Compound, System, Method, Remark, Initial-state chemical shift of the Zn 1s binding energy from its mean in the defect-free film [eV], Initial-state Zn 1s core-level binding energy shift relative to the same atom in the defect-free structure [eV]
amorphous InGaZnO4, "Zn atom (bonded to 4 O; 3.58 Å from the defect) at an O vacancy holding one H (charge -1; as H on metal; the missing O was bonded to 2 Ga and 1 Zn; nearest metals Ga at 1.6 Å, Zn at 1.6 Å, Ga at 1.9 Å, Zn at 3.6 Å and Ga at 3.8 Å)", r2SCAN, "not checked against measurements; a learned potential made the glass; metals trap two of the electrons, and in HSE06 such forms are almost never as stable as charge +1; includes a lasting rearrangement of the glass; without the cell's charged background, about 0.2 eV higher per unit of positive charge; with the core hole its sign may differ", 0.09, -0.07